{"compound": "Al1 Rh1", "space_group": "#221", "system": "Al self-interstitial", "method": "PBEsol + dilute-defect thermodynamics", "remark": "not checked against measurements; a host atom left its site as it relaxed; may not be converged with the cell's size", "effective E_f of the defect in stoichiometric material at low T [eV]": 8.06}
{"compound": "transition state of the gas-phase reaction HfCl4 + SiH3OSiOSiH3 → Hf(SiCl(OSiH3)2)Cl3", "system": "singlet path, step 1 of 2; second reactant: a molecular model of a twofold Si, which is a silylene; surface modeled: silica", "method": "ωB97X-D3(BJ)", "imaginary frequency magnitude [cm-1]": 58, "Σq_Hirshfeld (atoms of reactant 1) [e]": -0.13}
{"compound": "reaction 3 IrCp(CO)2(g) + 5 SiH4(g) → Ir3Si5(s) + 3 CpH(g) + 6 CO(g) + 17/2 H2(g)", "method": "RPBE//rev-vdW-DF2", "remark": "this method missed its lab check, putting depositions too far uphill", "electronic energy of reaction [eV]": -1.11, "reaction free energy ΔG(T = 200 °C, p_i = 1 bar for each gas) [eV]": -6.98, "reaction free energy ΔG(T = 300 °C, p_i = 1 bar for each gas) [eV]": -8.11, "reaction free energy ΔG(T = 400 °C, p_i = 1 bar for each gas) [eV]": -9.25}
{"compound": "α-cristobalite SiO2(101) with 4.9 single silanols per nm²", "system": "reaction O-SiMe3* + SiH2(NEt2)2 → O-SiH2(NEt2)* + SiMe3(NEt2) (inhibitor's displacement; following O-H* + SiMe3(NMe2) → O-SiMe3* + HNMe2; the grafted Si is bonded to one O of the surface), 1.63 nm² cell", "method": "r2SCAN+rVV10", "Si-O internuclear distance across the new bond in the optimized product structure [Å]": 1.63}
{"compound": "SiH adlayer on the Si-terminated TaSi2 (10-12) facet", "system": "in-plane cell area 1.53 nm²", "method": "rev-vdW-DF2", "remark": "not checked against measurements; the surface itself rearranges; at best metastable in rev-vdW-DF2", "integral formation energy per adsorbate at 13.8 nm⁻², SiH4(g)/H2(g) references [eV]": -0.18, "integral formation energy per adsorbate at 14.4 nm⁻², SiH4(g)/H2(g) references [eV]": -0.11}
{"compound": "Ga–Re pair (neutral atoms, isolated)", "system": "state: lowest found, energy reference: free atoms", "method": "scalar-relativistic LDA", "remark": "not checked against measurements", "V(r = 0.8 Å) [eV]": 453.9, "V(r = 0.9 Å) [eV]": 272.7}
{"compound": "dissociation of adsorbed SiClI into adsorbed SiCl and adsorbed I on the Ru/Si-terminated (110) surface of CsCl-type RuSi", "method": "RPBE//rev-vdW-DF2", "transition-state energy relative to the adsorbed reactant [eV]": 0.09}
{"compound": "reaction AuCl2(g) → AuCl(g) + Cl(g)", "method": "r2SCAN-D4//ωB97X-D3(BJ)", "remark": "not checked against measurements", "bond strength (BDE, 0 K) [eV]": 3.02}
{"compound": "gaseous SiMe2(nPr)⁺", "system": "singlet, cation of: dimethyl(propyl)silicon", "method": "ωB97X-D3(BJ)", "ZPVE [eV]": 4.585}
{"compound": "amorphous InGaZnO4 of low density (5.53 g/cm³)", "system": "O atom (bonded to 1 In, 1 Ga and 2 Zn at 1.86 to 2.33 Å), defect-free, quenched sample 2", "method": "r2SCAN with semicore states", "remark": "such values missed their lab check; a learned potential made the glass", "nuclear quadrupole coupling constant C_Q of ¹⁷O [MHz]": -3.47}
{"compound": "a 5-layer stack of BN in Ab Bc Cb Ac Cb stacking", "system": "sites lettered from the bottom, anions in capitals", "method": "rev-vdW-DF2 with spin-orbit coupling", "remark": "not checked against measurements", "change in average atomic-site electrostatic potential from layer 1 to layer 2 (numbered from the bottom up) [mV]": 161.1, "change in average atomic-site electrostatic potential from layer 2 to layer 3 (numbered from the bottom up) [mV]": 1.4, "change in average atomic-site electrostatic potential from layer 3 to layer 4 (numbered from the bottom up) [mV]": -135.7, "change in average atomic-site electrostatic potential from layer 4 to layer 5 (numbered from the bottom up) [mV]": 103.0}
{"compound": "orthorhombic Ta3N5", "system": "Cr substitutional on Ta, 8f site, 6-fold N coordination, ⟨d⟩ = 2.09 Å", "method": "r2SCAN with HSE06 band edges", "remark": "less sure for a partly filled d or f shell; this method missed its lab check", "(-2/-1) thermodynamic transition level above the valence band edge [eV]": 1.29, "(-2/-1) thermodynamic transition level below the conduction band edge [eV]": 0.98}
{"compound": "amorphous TiO2 with 4.1×10¹⁴ OH/cm²", "system": "reaction C5H7O2* + H* → Hacac at a full inhibitor layer of acetylacetone (enol) (bound by Hacac + OH* → C5H7O2* + H2O; 2.0 per nm²), A = 1.46 nm² per cell", "method": "transition-state theory on HSE06-D3(BJ)//r2SCAN+rVV10", "remark": "r2SCAN+rVV10 missed its lab check on layers' densities and losses; a higher saddle may lie on the way; one patch of a glass that a learned potential made; the loss may only thin the layer", "log₁₀ of the net reaction rate per surface site (s⁻¹) at 150 °C, side reactions ignored": -2.9, "log₁₀ of the net reaction rate per surface site (s⁻¹) at 250 °C, side reactions ignored": 1.2, "log₁₀ of the net reaction rate per surface site (s⁻¹) at 350 °C, side reactions ignored": 4.0, "log₁₀ of the net reaction rate per surface site (s⁻¹) at 450 °C, side reactions ignored": 5.9}
{"compound": "OH-terminated α-Al2O3(0001) with 15.3 bridging OH nm⁻²", "system": "band of the symmetric C-H stretch of CH3 bonded to Si (3 modes per cell) at the reacting site after the step O-H* + SiMe3(NMe2) → O-SiMe3* + HNMe2, in-plane cell area of 1.4 nm²", "method": "DFT (PBEsol)", "remark": "the product may have lower forms", "⟨d⟩ of the stretching bonds [Å]": 1.105}
{"compound": "GeH2(SiH3)-H in aqueous solution", "system": "prior to attack on the bond marked by the dash", "method": "B3LYP-D4/C-PCM", "r(Ge–H_leaving) [Å]": 1.542}
{"compound": "layered hexagonal GaN doped with 33.3 cat% La, held flat", "system": "in-plane lattice fixed to that of wurtzite (0001) at +3% biaxial strain, one Ga32La16N48 special quasirandom structure", "method": "r2SCAN+rVV10", "volume per cation site [Å^3]": 29.66, "c/a": 1.551, "average in-plane normal stress, (σ_1 + σ_2)/2, tension positive [GPa]": -1.7}